Computed values

We ran r2SCAN+rVV10 on HgSrRbBr₅ (C2/c) and found that its theoretical lowest direct bandgap including spin-orbit interaction is 2.79 eV.
When Ag₄Ni₂La₃ (C2/m) is calculated with r²SCAN, the Drude plasma frequency is 3.29 eV, the root mean square (RMS) electron velocity on the Fermi surface is 3.82 ×10⁵ m/s, the ρ·λ is 18.6 ×10⁻¹⁶ Ω m², the minimum unscreened plasma frequency is 3.05 eV, the maximum plasma frequency is 3.66 eV and the ρλ product along the best axis is 15.3 ×10⁻¹⁶ Ω m².
We ran r²SCAN on Ni₉La₃Si₂ (Immm) and found that its interband part of Im ε(ω) at a photon energy of 3 eV is 12 and its interband part of Im ε(ω) at a photon energy of 5 eV is 6.7.
We ran r2SCAN+rVV10 on Ba6PdSb2 (P-62m) and found that its Drude plasma frequency is 1.73 eV, its root mean square (RMS) electron velocity on the Fermi surface is 2.28 ×10⁵ m/s, its ρ·λ is 40.7 ×10⁻¹⁶ Ω m², its minimum unscreened plasma frequency is 1.69 eV, its maximum plasma frequency is 1.83 eV and its ρλ product along the best axis is 35.5 ×10⁻¹⁶ Ω m².